r²SCAN gives Heusler Ni$_2$CuSn (+1% [110] uniaxial strain) a density of states N(E) averaged over approximately E$_F$ ± 0.2 eV of 0.524 states/eV per atom, a mean magnitude of the group velocity on the Fermi surface of 6.395 10⁵ m/s, a strain energy of 0.199 meV per atom and a σ$_{uniaxial}$ (tensile > 0) of 0.394 GPa. WC gives CaIn2Sb (P4/mmm) a formation enthalpy of -0.48 eV/atom. MACE-MPA-0 (machine-learned potential) gives RbAg$_2$AuS$_2$ (C2/c, #15) an atomic volume of 30.9 A^3/atom. r²SCAN gives GaB$_2$As$_3$ (Imm2, #44) a theoretical E$_g$^dir of 1.126 eV. HSEsol gives Rh4Ni (R-3m) a density of states N(E) averaged over approximately E$_F$ ± 0.2 eV of 0.735 states/eV per atom, a near-E$_F$ spin polarization of 1.21 % and a largest atomic spin magnetic moment of 1.225 Bohr magnetons. SevenNet-l3i5 (machine-learned potential) gives K2NaLaF6 (I4/m) (+1.5% biaxial strain in the (001) plane) an atomic volume of 19.1 A^3/atom. LDA gives CuFeBi (P4/nmm, #129) a density of states N(E) averaged over approximately E$_F$ ± 0.2 eV of 0.517 states/eV per atom, a near-E$_F$ spin polarization of -18.15 %, a largest atomic spin magnetic moment of 2.311 Bohr magnetons and an orbital moment of the most magnetic element of 0.120 Bohr magnetons. TASK gives CuCo$_2$GaTe$_4$ (I-42m, #121) (remark: not the ground state; doubtful) a density of states N(E) averaged over approximately E$_F$ ± 0.2 eV of 0.774 states/eV per atom. SevenNet-l3i5 (machine-learned potential) gives ZrTiSi (P-62m, #189) a minimum optical phonon frequency ω$_{min}$ at the Γ point (imaginary modes negative) of 123.1 cm⁻¹. PBEsol gives TiCu4Cd (F-43m) (on the lattice of ZrCu4Cd) a bulk modulus K of 114 GPa. r²SCAN gives Na$_2$SrMnP$_2$O$_8$ (P-3m1, #164) a net magnetization of 0.36 μ_B/atom. PBEsol predicts that Cd$_2$Zn$_3$S$_4$Te (R3m, #160) has an atomic volume of 22.9 A^3/atom. rev-vdW-DF2 predicts that GaAlS3 (Cmc21) has an atomic volume of 19.6 A^3/atom. r²SCAN gives cubic potassium tantalate ([110], [001] shear strain component = +2.25%) a theoretical band gap of 2.54 eV. When unstrained KTaO3 (perovskite, Pm-3m) is measured, the band gap is 3.5 eV (approximate). PET-OMAD-S (machine-learned potential) predicts that Sn$_4$Si$_7$C (Pm, #6) has a Debye temperature Θ$_D$ from the average sound velocity of 335.4 K. r²SCAN gives Ti3Pd2PtIn3 (P-62m) (+1.2% uniaxial strain along [0001]) a unit-cell edge length a of 7.607 Å, a unit-cell edge length c of 3.174 Å, a mass density of 9.354 g cm⁻³, an average nearest-neighbor distance of 2.761 Å, a shortest Pd nearest-neighbour distance of 2.709 Å and a longest Pd bond length in the first coordination shell of 3.174 Å. r²SCAN predicts that TiBi2FeO6 (R-3) has a largest atomic spin magnetic moment of 3.656 Bohr magnetons. PBEsol predicts that MnPt$_7$Si$_2$ (I4/mmm, #139) (uniaxially strained by -3% along [001], zero transverse strain) has an average nearest-neighbor distance of 2.474 Å, a shortest Mn nearest-neighbour distance of 2.737 Å and a longest Mn bond length in the first coordination shell of 2.779 Å. SevenNet-l3i5 (machine-learned potential) gives Sr2Cd2As3 (C2/m) a shear modulus (VRH average) of 20.10 GPa, an aggregate Young's modulus Y (VRH) of 51.94 GPa, a polycrystalline Poisson's ratio ν (Hill average) of 0.292, a speed of sound (longitudinal, polycrystalline) of 3.536 km s⁻¹, a S-wave velocity of the polycrystalline material of 1.916 km s⁻¹ and a Debye temperature Θ$_D$ from the average sound velocity of 212.0 K. PBEsol gives NaGdSe$_2$ (R-3m, #166) a C44 of 22.47 GPa, a largest atomic spin magnetic moment of 6.774 Bohr magnetons, a polycrystalline Poisson's ratio ν (Hill average) of 0.240, a speed of sound (longitudinal, polycrystalline) of 3.640 km s⁻¹, a S-wave velocity of the polycrystalline material of 2.129 km s⁻¹ and a Debye temperature Θ$_D$ from the average sound velocity of 239.0 K. LAK predicts that Sr$_2$MnNbO$_6$ (Fm-3m, #225) (I4/mmm before relaxation) (remark: doubtful: it includes the strain energy of another functional's geometry) has a formation enthalpy of -2.95 eV/atom. rSCAN gives Mg$_2$Cd$_2$S$_3$Se (R3m, #160) (remark: doubtful: it includes the strain energy of another functional's geometry) a formation enthalpy of -1.19 eV/atom. optB88-vdW predicts that ordered GeS$_{0.5}$Te$_{0.5}$ (R3m, #160) has an atomic volume of 25.7 A^3/atom. SevenNet-l3i5 (machine-learned potential) predicts that Ge3Pb3C4 (R3m) (remark: doubtful: it relaxed to a cell whose proportions differ from the given one's by over 8%) has a minimum optical phonon frequency ω$_{min}$ at the Γ point (imaginary modes negative) of 14.02 cm⁻¹. PBEsol gives Ca$_3$Ta$_2$O$_3$Se$_4$ (P6$_3$, #173) an atomic volume of 19.6 A^3/atom. PBEsol predicts that uranium diarsenide (UAs$_2$) (P4/nmm, #129) has a density of states N(E) averaged over approximately E$_F$ ± 0.2 eV of 1.730 states/eV per atom, a near-E$_F$ spin polarization of 75.25 %, a shear modulus (VRH average) of 65.23 GPa, an aggregate Young's modulus Y (VRH) of 164.4 GPa, a C11 of 195.1 GPa and a C12 of 112.3 GPa. PBEsol gives Ba$_2$IrS$_6$ (Fm-3m, #225) a formation enthalpy of -0.86 eV/atom. HSE06 gives Pt$_3$AgCu$_4$ (Pmm2, #25) (-1% [010] uniaxial strain) a theoretical band gap of 0.00 eV. r²SCAN predicts that ZrTaTi2Si4 (Pmmm) has a unit-cell edge length a of 3.674 Å, a b-axis length of 4.509 Å, a unit-cell edge length c of 7.577 Å, a mass density of 6.353 g cm⁻³ and an average nearest-neighbor distance of 2.621 Å. MACE-MPA-0 (machine-learned potential) gives Sc$_3$Te$_2$S$_2$ (C2/m, #12) a minimum optical phonon frequency ω$_{min}$ at the Γ point (imaginary modes negative) of 59.34 cm⁻¹. vdW-DF-C09 predicts that HfPtVS$_6$ (P312, #149) (lattice parameters set to HfZrVS$_6$ values) has a net magnetization of 0.11 μ_B/atom. HSE06 gives La$_2$Dy$_2$Ge$_2$O (I4/mmm, #139) a density of states N(E) averaged over approximately E$_F$ ± 0.2 eV of 0.421 states/eV per atom, a near-E$_F$ spin polarization of -21.91 % and a largest atomic spin magnetic moment of 4.947 Bohr magnetons.